Simulation summary

Q: What does ωB97M-V//r²SCAN+rVV10 give for NH2 on H-terminated Ge(110), all top-layer Ge dangling bonds capped by H (coverage 0.74 per nm², reacted: NH3 (with H from the surface, unbound)) (remark: not checked against measurements; other products may be lower)?
A: The adsorption energy of the reacted state relative to the gas-phase molecule (negative if exothermic) is -1.81 eV.

Q: What does DD-r²SCAN give for Zn on In's site next to Zr on In's site in bixbyite In2O3 [Ia-3] (in its lowest form at each charge) (remark: not checked against measurements)?
A: The relaxation volume at charge +1, Fermi level at the top of the valence band is -2.6 Å^3 and the relaxation volume in charge state +1 with the Fermi level at the conduction band minimum is 3.1 Å^3.

Task: estimate the PBEsol ΔSCF on r²SCAN+rVV10 geometries result for a surface Al atom (bonded to 3 N, and to F of the adsorbate; 0.1 Å below the adsorbate-free surface's top heavy atom) beside intact adsorbed octafluorocyclobutane on clean (10-10)-oriented AlN surface (at a coverage of 1.08/nm²) (remark: its lab check passed, but had no case like this).
Answer: Al 2p3/2 core-level shift with respect to the substrate line 0.85 eV

Task: estimate the r²SCAN ΔSCF on r²SCAN+rVV10 geometries result for a Cl atom (bonded to Al of the surface) of the adsorbed product of the step TiCl4 → TiCl3* + Cl* on clean Al(111) (at a coverage of 0.91/nm²) (remark: not checked against measurements; the product may have lower forms).
Answer: Cl 2p3/2 binding energy shift relative to Cl bonded to Ti in gas-phase TiCl4 (work function of the adsorbate-free surface added) -3.84 eV, Cl 2p3/2 BE shift, initial-state part (adsorbate-free surface WF added, reference: Cl bonded to Ti in gas-phase TiCl4) -1.77 eV and Cl 2p3/2 BE shift due to final-state effects, referenced to Cl bound to Ti in TiCl4 vapor (WF of the adsorbate-free surface added to the BE) -2.07 eV

Q: What does r²SCAN on r²SCAN+rVV10 geometries give for a free-standing (100) slab of antipolar orthorhombic (Pbca) ZrO2 with 6 cation layers (1 adsorbed H2O per face per 27 Å² surface unit cell, indices based on a 10.1 × 5.3 × 5.1 Å unit cell) (remark: the same calculation in r2SCAN+rVV10 missed its lab check; the bare film is only metastable)?
A: The adsorption energy per H2O relative to the bare film (negative if favorable) is -1.789 eV.

Q: What does r²SCAN give for an O atom (bonded to 3 In; 3.29 Å from the defect) at an O vacancy (charge 0; the missing O was bonded to 4 In; nearest metals In at 1.7 Å, In at 2.0 Å, In at 2.5 Å, In at 2.9 Å and Zn at 3.7 Å) in amorphous indium gallium zinc oxide with an atomic ratio of In:Ga:Zn = 10:1:1 (remark: not checked against measurements; a learned potential made the glass; with the core hole its sign may differ)?
A: The initial-state contribution to the O 1s binding energy shift from the average over O atoms in the defect-free film is -0.27 eV and the initial-state O 1s core-level shift (CLS) from the same atom's binding energy in the pristine structure is -0.14 eV.

Task: estimate the TASK on r²SCAN geometries result for Si:Mn (Fd-3m, [Mn] = 7.7×10²⁰ cm⁻³, 1.56% of Si sites) (ordered neutral dopants, r2SCAN lattice parameters of the pristine host, site symmetry -43m, spin-orbit coupling neglected) (remark: not checked against measurements; its carriers are neither clearly free nor bound; the valence band edge is ill-defined).
Answer: computed mean energy of the majority-spin Mn d level in the gap above the valence band edge 0.15 eV, computed minimum energy of the spin-majority Mn d level in the band gap, measured from the valence band maximum -0.09 eV, computed upper edge of the majority-spin Mn d in-gap level relative to the VBM 0.47 eV, occupation of the majority-spin Mn d level in the band gap 66 % and Mn character of the majority spin in-gap Mn d level 28 %

Q: What does binary-encounter-Bethe (BEB) theory on G0W0 levels//ωB97X-D3(BJ) give for gaseous BMe2(NC4H8) (name: dimethyl(pyrrolidino)borane) (remark: not checked against measurements)?
A: The total electron ionization cross section at 70 eV is 21.8 Å², the total electron ionization cross section at 100 eV is 21.2 Å², the total electron ionization cross section at 200 eV is 16.6 Å², the total electron ionization cross section at 500 eV is 9.68 Å² and the total electron ionization cross section at 1000 eV is 5.85 Å².

Q: What does LAK on r²SCAN geometries give for an O atom (bonded to 3 In and 1 Zn; 2.85 Å from the defect) at an O vacancy holding one H (charge -1; as H on metal; the missing O was bonded to 2 In and 2 Zn; nearest metals In at 1.4 Å, In at 2.3 Å, Zn at 2.4 Å, Zn at 3.1 Å and Zn at 3.1 Å) in amorphous indium gallium zinc oxide with an atomic ratio of In:Ga:Zn = 2:1:3 (remark: such values missed their lab check; a learned potential made the glass; it may ionize in a larger cell; metals trap two of the electrons, and in HSE06 such forms are almost never as stable as charge +1)?
A: The C_Q(¹⁷O) is 2.27 MHz.

Q: What does r²SCAN on HSE06 geometries give for a substitutional S atom neighboring a substitutional Te atom in c-Si (charge +1, spin 1/2, about Cs symmetry, nucleus: Te with 3 Si at 2.56 to 2.57 Å, part of the defect, 4.04 Å from the atom with the most spin) (remark: probably depends on the cell's size; sensitive to the k-mesh; the isotropic part lacks core polarization; in a test radical the isotropic part was over 25% off the all-electron value)?
A: The Fermi contact hyperfine coupling of ¹²⁵Te is -687 MHz and the anisotropic ¹²⁵Te hyperfine constant b (A∥ = a + 2b) is -8.42 MHz.

Q: What does transition-state theory with Eckart tunneling on PW6B95-D3(BJ)//ωB97X-D3(BJ) give for the gas-phase formation of TaHI4 and SiI(CH3)3 from TaI5 and SiH(CH3)3 via ligand exchange (remark: not checked against measurements)?
A: The log₁₀ of the second-order rate constant (cm³ molecule⁻¹ s⁻¹) in the infinite-pressure limit at 100 °C is -20.3, the log₁₀ of the second-order rate constant (cm³ molecule⁻¹ s⁻¹) in the infinite-pressure limit at 200 °C is -19.3, the log₁₀ of the second-order rate constant (cm³ molecule⁻¹ s⁻¹) in the infinite-pressure limit at 300 °C is -18.6 and the log₁₀ of the second-order rate constant (cm³ molecule⁻¹ s⁻¹) in the infinite-pressure limit at 400 °C is -18.0.

Q: What does HSE06-D3(BJ)//r²SCAN+rVV10 give for the reaction Co(hfac)* + Cl* + Hhfac(g) → Co(hfac)2* + HCl(g) at the added Co atom (originally bonded to 4 Cl) on (10-14) surface of CoCl2 with one extra CoCl2 unit (periodic surface cell, 1.49 nm² in area) (remark: not checked against measurements)?
A: The reaction energy of the ligand uptake step is 0.11 eV.